{"compound": "interstitial O at the asymmetric 104° grain boundary (2 -3 5)/(-1 0 -1) in MnP-type NiSi", "system": "site ranked 19 of 156 from the most stable by a learned potential, 0.79 solute atoms per nm²", "method": "PBEsol", "remark": "not checked against measurements; may depend on the cell's size", "segregation energy E_seg referenced to the lowest-energy site in bulk NiSi (negative = favorable) [eV]": -1.10}